Computed values

| crystal | symmetry | system | theory | remark | result | expt. |
|---|---|---|---|---|---|---|
| ScGaO3 | C2/m | no spin | r2SCAN | - | formation energy from the elements -2.97 eV atom⁻¹ | - |
| Sc2PdO4 | I4/mmm, #139 | - | r2SCAN | - | site magnetic moment (max.) 0.80 μ_B; saturation magnetization 0.00 T; energy of the lowest non-ferromagnetic order relative to the ferromagnetic state -80 meV per magnetic atom | - |
| dithallium telluride (Tl2Te) | P6_3/mmc, #194 | - | r2SCAN+rVV10 | - | formation energy from the elements -0.29 eV atom⁻¹ | Tl2Te (C2/c): formation enthalpy = -80.3 kJ/mol (298 K) |
| Gd2Sr2O5 | Pbam, #55 | - | r2SCAN | - | average volume per atom 16.0 Å^3/atom | - |
| MnSr5O6 | Pca2_1, #29 | - | r2SCAN | - | formation energy from the elements -2.74 eV atom⁻¹ | - |
| Sn4AuSc | R3m, #160 | - | PBEsol | - | ρ_calc 6.96 g cm⁻³; formation energy ΔEcp relative to the most competing phases 81 meV per atom; D(EF) 0.27 per eV per atom | - |
| silver hexafluorophosphate (AgPF6) | Fm-3m, #225 | - | r2SCAN | - | formation energy from the elements -2.42 eV atom⁻¹ | - |
| Hf2Si3Bi2 | Pmm2, #25 | - | r2SCAN+rVV10 | - | theoretical bandgap energy 0.00 eV | - |
| AlBe2CuFe2 | P4/mmm, #123 | - | r2SCAN | - | bulk modulus B0 144 GPa | - |
| Ti8OsCu2Te | Cmcm | - | HSE06+D3 | - | ρ_calc 7.61 g cm⁻³; formation energy ΔEcp relative to the most competing phases 38 meV per atom | - |
| BaMg3Cd2Bi4 | P-3m1 | - | r2SCAN+rVV10 | - | shear elastic modulus 13 GPa; modulus of elasticity 35 GPa | - |
| Ga6MnCo5Sr12As6O18 | C222, #21 | - | r2SCAN | - | formation energy from the elements -2.06 eV atom⁻¹ | - |
| CdMnGeO4 | Pnma | - | r2SCAN+U+rVV10 | - | theoretical bandgap energy 1.10 eV | - |
| Y3Gd2CaNaO5Br2Cl4 | Cm, #8 | - | r2SCAN | - | theoretical bandgap energy 1.08 eV | - |
| MgSb2SiTe6 | Pnma | - | r2SCAN+rVV10 | - | theoretical direct band gap 0.93 eV | - |
| Al4Fe3Ge | P4/nmm, #129 | - | r2SCAN | - | bulk modulus B0 122 GPa | - |
| boron carbide (B4C) | Cc, #9 | - | diffusion Monte Carlo on cohesion (with LDA's fixed nodes, against r2SCAN) | - | DMC correction to the cohesive energy -0.12 eV atom⁻¹ | - |
| Co4Fe8Y | I4/mmm, #139 | - | r2SCAN | - | magnetic moment 2.19 Bohr magnetons per atom | - |
| Co3Si5 | R-3m, #166 | (10-14) face, without spin polarization | r2SCAN | - | work function φ 4.94 eV | - |
| (C6H16O3N2)Cl2·H2O | P1, #1 | - | derived from diffusion Monte Carlo on cohesion (with LDA's fixed nodes) and from the RPA on formation and cohesion (on r2SCAN's orbitals) | - | RPA underestimation of the cohesive energy 0.23 eV atom⁻¹ | - |
| ordered Hg0.5Zn0.5S | Pna2_1, #33 | light: 638, lifetime: 1, gap: HSE06, bands: semilocal, shift: 0.08 | HSE06, with r2SCAN's spin-orbit correction and a shift set by hand | with an input set by hand | theoretical band-gap energy (Eg) in the PV cell 1.83 eV | - |
| zircon-type YAsO4 | I41/amd | - | an optimally tuned hybrid (PBE-based, with a spin-orbit correction) | - | theoretical lowest direct band gap minus fundamental band gap from the optimally tuned hybrid 0.00 eV | - |
| Sn2NiTe3 | P3, #143 | - | r2SCAN+rVV10 | - | average volume per atom 27.7 Å^3/atom | - |
| Mg4Si | P4/nmm, #129 | - | r2SCAN | - | magnetic moment 0.00 Bohr magnetons per atom | - |